| compound | space group | case | method | remark | result |
|---|---|---|---|---|---|
| clean Rh(111) | - | Cl atom (bonded to W, and to 2 Rh of the surface; Cl-W 2.89 Å, Cl-surface Rh 2.43 to 2.45 Å) of intact adsorbed WOCl4, surface coverage 1.01 nm⁻² | RPBE ΔSCF on r2SCAN+rVV10 geometries | its lab check passed, but had no case like this; partly dissociated, with a bond stretched by over 18%; at best metastable, as a reacted form is lower | BE(Cl 2p3/2) relative to the Fermi edge with single-line experimental calibration 198.43 eV |
| alpha-quartz SiO2 | P3221 | N on O's site next to interstitial Na, charge +1, spin 1/2, about C1 symmetry, nucleus: O with 2 Si at 1.61 Å, 2.67 Å from the atom with the most spin | r2SCAN on HSE06 geometries | - | ¹⁷O nuclear quadrupole coupling e²Qq/h -4.98 MHz; N↑ − N↓ in the atom's Voronoi cell 0.029 electrons |
| thermal ALD of Ni on Ni(111) using Ni(acac)2 and H$_{2}$O | - | doses: 10 Pa for 2 s then 100 Pa for 10 s, with 5 s purges, acac: acetylacetonate | a mean-field microkinetic model on rev-vdW-DF2 (worse than guessing on published processes) | this model missed its lab check; may miss an oxide, with no Hubbard U; the model has no sink for the precursor's carbon, so any that stays limits growth; self-limited growth | net Ni gain per ALD cycle at a substrate temperature of 300 °C 1.7 atoms/nm²; net Ni gain per ALD cycle at a substrate temperature of 400 °C 2.6 atoms/nm² |
| a-InGaZnO (In:Ga:Zn = 5:1:6) | - | O atom (bonded to 2 In and 2 Zn; 3.62 Å from the defect) at interstitial H (charge +1; as a hydroxyl; nearest metals Zn at 2.5 Å, Zn at 2.5 Å, Zn at 2.5 Å, Zn at 2.6 Å and Zn at 2.8 Å) | r2SCAN | such values missed their lab check; a learned potential made the glass; includes a lasting rearrangement of the glass | ¹⁷O quadrupole coupling constant (C_Q) 4.60 MHz; asymmetry parameter of the nuclear quadrupole interaction 0.47 |
| HfF4(-111) | - | reaction Hf(acac)* + 3 F* → Hf vacancy + HfF3(acac)(g) at a top Hf atom (originally bonded to 6 F), 1.78 nm² cell | HSE06-D3(BJ)//r2SCAN+rVV10 | not checked against measurements | energy cost of releasing the etch product from the surface into the gas phase 3.37 eV |
| TiSi$_{2}$(C54)(001), rearranged from the bare surface, at 5.1 adsorbed N per nm² | - | cell area 1.57 nm² | r2SCAN+rVV10 | a rebuilt layer, which a real surface needn't reach | mean atomic charge (Bader) of added N coordinated by 2 Si and 2 Ti atoms -2.19 e; N–Ti bond length averaged over added N with 2 Si and 2 Ti neighbours 2.214 angstrom; mean N-Si bond length for added N bonded to 2 Si and 2 Ti 1.743 angstrom |
| amorphous InGaZnO4 with 6.9 OH per nm² | - | Ta atom (in C6H19N3OTa; bonded to O and 3 N, and to 2 O of the surface) of the adsorbed product of the step O-Ta(NMe2)4* + H2O → O-Ta(NMe2)3(OH)* + HNMe2 (earlier: Ta(NMe2)5 binds at O-H and loses NMe2 as HNMe2), coverage 0.86 per nm² | HSE06 ΔSCF on r2SCAN+rVV10 geometries | not checked against measurements; one small patch, and a learned potential made the glass; the surface is metastable, as it has a lower form; the product may have lower forms; less sure for a transition metal in a compound | core-level Ta 4f7/2 binding-energy shift relative to Ta bonded to 5 N in gaseous Ta(NMe2)5 0.85 eV |
| bare InP (110) substrate | - | intact adsorbed HCOOH, surface coverage 0.68 nm⁻² | r2SCAN on r2SCAN+rVV10 geometries | - | ΔVL on adsorption with respect to the adsorbate-free substrate -0.31 eV |
| SiBCN (amorphous, 8 at% H, model formula Si$_{28}$B$_{24}$N$_{54}$C$_{8}$H$_{10}$) | - | reaction Si-N + HBr → Si-Br + H-N of one molecule with one Si-N bond, one representative 1.67 Å bond, attacked Si coordinated by 3 N and 1 C, leaving N by 3 Si at 124° and 140° to that bond | r2SCAN+rVV10 | not checked against measurements; the glass is a bond-switching model; other bonds change too; this glass's gap and easiest reactions may be those of defects | E(pre-reaction complex) − E(empty glass) − E(free molecule) 6.64 eV |
| cleavage reaction N$_{2}$H$_{4}$(a) → 2 NH$_{2}$(a) on the CH$_{2}$CHCH$_{2}$-covered Ru(0001) facet (2.9 CH$_{2}$CHCH$_{2}$ per square nanometre) | - | A = 1.02 nm² | optB88-vdW//rev-vdW-DF2 | the same calculation in rev-vdW-DF2 missed its lab check on clean surfaces' barriers; any barrier to entering the layer is left out | apparent activation energy relative to the gas-phase reactant -0.73 eV |
| cubic PtAl$_{2}$ | Fm-3m | Mg$_{\mathrm{Pt}}$ center | r2SCAN | - | partial charge on magnesium from Bader analysis 1.29 e; Mg magnetic moment 0 Bohr magnetons; relaxation volume ΔV$_{rel}$ 12.2 Å3; nearest Mg–Al separation 2.77 angstrom |
| orthorhombic TiSi | Pnma | random distribution of Ti on the Si sublattice, 6.2 per 100 lattice sites, i.e. 12% of the Si sublattice, ferromagnetic initialization, static lattice, directionally averaged | PBEsol + Kubo-Greenwood | may be somewhat high, as the method gives the perfect crystal a resistivity too; the host has few or slow carriers, so it may be off severalfold; relaxed without spin | spin-up residual resistivity (spin parallel to the initial moments) 340 μΩ cm; residual resistivity ρ_↓ of the spin channel antiparallel to the initial magnetic moments 340 μΩ cm |
| 4H-SiC | P63mc | S on C's site next to a vacancy of Si, 4H polytype, charge +1, spin 3/2, on the hexagonal site of Si and the quasi-cubic site of C, about Cs symmetry, nucleus: Si with 4 C at 1.85 to 1.90 Å, 1.85 Å from the atom with the most spin, mean of 2 alike | HSE06 | a state with opposed spins is lower; the ground state is unsure | N↑ − N↓ in the atom's Voronoi cell 0.012 electrons; net s-electron spin within the atom's projector augmented-wave sphere -0.004 electrons; N$_{p}$↑ − N$_{p}$↓ in the atom's PAW sphere -0.008 electrons; d-orbital spin population in the atom's PAW sphere 0.011 electrons |
| a-Si$_{3}$N$_{4}$ with 4.3 NH$_{2}$/nm² and 4.3 NH/nm² | - | etch step (*N)SiF3 + HF(g) → *NH + SiF4(g) (HF breaking the last Si-N back bond, with a neighbouring group of the surface as the proton's relay; once the site has reacted with 2 HF), initial coordination shell of the reacting Si: 3 F at 1.58, 1.58 and 1.58 Å plus 1 N at 1.67 Å, scissile bond 1.67 Å, supercell area 1.16 nm² | RPBE//r2SCAN+rVV10 | not checked against measurements; one patch of a glass that a learned potential made; one site of one small amorphous model; the surface is metastable, as it has a lower form | energy change on adsorption of the intact reactant (negative if bound) -0.40 eV; energy of reaction for the most favourable site examined, with reactants and products at infinite separation -0.52 eV |
| isolated Al adatom on Al(111) with in-surface Mn at a concentration of 1/4 ML | - | - | PBEsol | not checked against measurements; the adatom is metastable, as it's lower once it enters or rearranges the surface; the adatom is partly embedded, or the surface buckles under it; the added element's arrangement is assumed | adatom–substrate atom exchange barrier 0.100 eV |
| solution-phase reaction [TeO(C$_{2}$H$_{4}$NO$_{2}$)(OH)$_{4}$]⁻ + C$_{2}$H$_{5}$NO$_{2}$ ⇌ [TeO$_{2}$(C$_{2}$H$_{4}$NO$_{2}$)$_{2}$(OH)]⁻ + 2 H$_{2}$O in water | - | ligand, in any protonation state: glycinate | DLPNO-CCSD(T)/CBS//B3LYP-D4 plus ωB97M-V/SMD solvation with no outer waters | not checked against measurements, and ωB97M-V/SMD's mean absolute error on binding constants is 9.3 log units | log K at 25 °C -5.6 |
| Cl adsorbed on clean Si(111)-2×2 (adatom and rest-atom structure), 1.3 atoms/nm² | - | reaction 1/2 Cl2(g) → Cl(surface), cell area 1.53 nm² | HSE06//r2SCAN+rVV10 | r2SCAN+rVV10 missed its lab check on metals | average ΔE of reaction over the coverage range from zero to the present coverage -2.63 eV |
| reaction MoCp2Cl2* → Mo(cyclo[CCHCHCHCH])CpCl2* + H* on Mo(110) precovered with 14.3 Zn per nm² | - | A = 1.75 nm² | rev-vdW-DF2 | this method missed its lab check on clean surfaces' barriers; the barrier may be too high, as the path starts above the reactants' lowest state; it binds differently on the clean surface | ΔE$_{a}$,app (covered − clean), with gas-phase reference states 2.39 eV |
| Si-O hydrolysis step in acidic wet etching of SiO$_{2}$ (modeled by the Si(OSiH$_{3}$)F$_{2}$-OSiH$_{3}$ cluster) with aqueous H$_{3}$O⁺ | - | explicit solvation by 2 further H2O, 1 mol dm⁻³ etchant, by an associative mechanism | r2SCAN-D4/SMD//B3LYP-D4 | this method missed its lab check; probably too high, as the hydronium must stay beside the bond | Gibbs energy ΔG at 25 °C of transition state 3 (silicon–oxygen bond cleavage accompanied by hydrogen transfer) referenced to infinitely separated reactants 83.6 kJ/mol; relative Gibbs energy of the post-reaction complex (25 °C, separated reactants as zero) 51.1 kJ/mol |
| wurtzite AlN | P63mc | Ti on Al's site next to Zr on Al's site, charge 0, spin 1, about Cs symmetry, nucleus: Ti with 4 N at 1.99 to 2.10 Å, part of the defect and with the most spin | PBEsol on HSE06 geometries | transition-metal guests' couplings missed their lab check; the ground state is unsure; much of the isotropic part may be the PAW potential's error; the orbital term is left out, and may be large | isotropic HFCC of titanium-47 12.7 MHz |
| hydroxylated monoclinic HfO$_{2}$(-111) slab carrying 2.3 bridging and 2.3 terminal OH groups per square nanometer | - | band of the antisymmetric Ru-C stretch of CH bonded to two C and Ru (one mode per cell) at the reacting site after the step O-H* + RuCp2 → O-Ru(C5H5)* + CpH, simulation cell of 1.3 nm² | PBEsol | such values missed their lab check in r2SCAN+rVV10; the product may have lower forms; less sure, as it couples to atoms that were held | harmonic wavenumber 411 cm-1 |
| W(CH$_{3}$)$_{5}$(OH) + H$_{2}$O → W(CH$_{3}$)$_{4}$(OH)$_{2}$ + CH$_{4}$ protolysis transition state in the gas phase | - | on the singlet potential energy surface | ωB97X-D3(BJ) | - | length of the W-C bond being cleaved 2.46 angstrom; order of the breaking tungsten-carbon bond from Mayer analysis 0.58; length of the H-O bond being cleaved 1.23 angstrom; order of the breaking hydrogen-oxygen bond from Mayer analysis 0.47; incipient W–O bond distance 2.22 angstrom; W–O Mayer bond order (forming bond) 0.51 |
| SiMe3Cl adsorbed on hydroxylated MgO(111), with 13.1 bridging OH per nm² | - | adsorbed without dissociation, 1.09/nm² | RPBE-D3//r2SCAN+rVV10 | not checked against measurements | adsorbate binding energy E$_{b}$ (more negative = stronger binding) -0.59 eV |
| uncoated NiAl(110) substrate | - | ordered monolayer of the thiol C11H25NS (R-SH → RS* + ½ H2, R = 11-aminoundecyl) | r2SCAN+rVV10 on rev-vdW-DF2 geometries | not checked against measurements; a small difference, which magnifies errors | ΔE$_{rxn}$ per additional molecule for a coverage change from 3.46 to 4.33 nm⁻² (exothermic if negative) -2.2 eV |